First-principles data

β-Si3N4 (0001) with surface densities of 6.0 nm⁻² for OH and 6.0 nm⁻² for NH, N atom (in C8H25HfN4; bonded to 2 C and Hf; one of 3 alike) of reacted Hf(NMe2)4 (turned into C8H25HfN4 (with H from the slab, on O)), surface coverage 0.67 nm⁻²
functional: r2SCAN on r2SCAN+rVV10 geometries
remark: the surface is metastable, as it has a lower form; other products may be lower
ground-state QTAIM charge of N: -1.29 e
Bader charge on N in the core-hole state, including the charge of the hole: -1.19 e
adsorbate Bader electron gain in the core-hole state (overstates charge transfer): 0.09
spread of the N 1s initial-state shifts across like atoms (highest minus lowest): 0.38 eV

bare GaN (10-10) substrate, surface N atom (bonded to H and 3 Ga; level with the adsorbate-free surface's top heavy atom) beside reacted acetylacetone (enol) (split into C5H7O2 (on Ga) and H (on N)), surface coverage 1.01 nm⁻²
functional: r2SCAN on r2SCAN+rVV10 geometries
remark: other products may be lower
ground-state QTAIM charge of N: -1.50 e
Bader charge on N in the core-hole state, including the charge of the hole: -1.32 e

m-HfO2(010) with TiN(001) top and bottom electrodes, added N atom (bonded to 1 Ti at 2.09 Å and 4 Hf at 2.18 to 2.38 Å; 2.1 Å into the monoclinic HfO2(010) from the electrode's outer plane) at interstitial N (2.1 Å into the monoclinic HfO2(010) from the electrode's outer plane) in a stack
functional: r2SCAN
remark: one small model of the interface; the stack has a lower, rebuilt form; includes a wider rearrangement of the stack; atoms move off their sites
ground-state QTAIM charge of N: -1.81 e
electron gain on the core-hole atom in bands within about 1 eV of the Fermi level: 0.00

hydroxylated monoclinic HfO2(-111), with 2.3 terminal OH and 2.3 bridging OH per nm², N atom (in C9H17HfN2; bonded to 2 C and Hf, and to Hf of the surface; one of 2 alike) of the adsorbed product of the step O-H* + HfCp(NMe2)3 → O-Hf(C5H5)(NMe2)2* + HNMe2, coverage 0.76 per nm²
functional: r2SCAN on r2SCAN+rVV10 geometries
remark: the product may have lower forms
ground-state QTAIM charge of N: -1.30 e
Bader charge on N in the core-hole state, including the charge of the hole: -1.21 e
adsorbate Bader electron gain in the core-hole state (overstates charge transfer): 0.22
spread of the N 1s initial-state shifts across like atoms (highest minus lowest): 0.11 eV

AlN(0001) with NH3 adsorbed on a quarter of the first-layer Al atoms and NH2 on all the others, surface N atom (bonded to 3 H and Al; donating 2 H bonds to F, donating 2 H bonds to N; level with the adsorbate-free surface's top heavy atom) beside reacted hexafluorobutadiene (split into C4HF5 (with H from the slab, on N) and F (with no bond to the surface)), surface coverage 1.00 nm⁻²
functional: r2SCAN on r2SCAN+rVV10 geometries
remark: the slab has an unscreened polarization field; other products may be lower
ground-state QTAIM charge of N: -1.55 e
Bader charge on N in the core-hole state, including the charge of the hole: -1.42 e

gallium antimonide (GaSb) (space group F-43m, No. 216), N_Sb at the (110) APB, q = 0
functional: r2SCAN (VASP)
Bader charge on N at the site closest to the fault plane: -1.3 e
d_min(N–Ga) at the site closest to the fault plane: 2.079 angstrom
distance of the N atom from its nominal position when occupying the site nearest the fault plane: 0.09 angstrom
net atomic charge of N from Bader analysis, far from the fault: -1.3 e
smallest nitrogen–gallium separation well away from the fault: 2.082 angstrom
distance of the N atom from its ideal site in the bulk-like region far from the fault: 0.03 angstrom

Si(100)-p(2×2) (clean, buckled dimers), N atom (bonded to O and N, and to Si of the surface) of intact adsorbed N2O, surface coverage 0.85 nm⁻²
functional: r2SCAN on r2SCAN+rVV10 geometries
remark: at best metastable, as a reacted form is lower
ground-state QTAIM charge of N: -0.12 e

clean amorphous InGaZnO4, N atom (bonded to 2 C and Sn) of intact adsorbed Sn(NMe2)4, surface coverage 0.86 nm⁻²
functional: r2SCAN on r2SCAN+rVV10 geometries
remark: one small patch, and a learned potential made the glass
ground-state QTAIM charge of N: -1.27 e
Bader charge on N in the core-hole state, including the charge of the hole: -1.19 e
adsorbate Bader electron gain in the core-hole state (overstates charge transfer): 0.22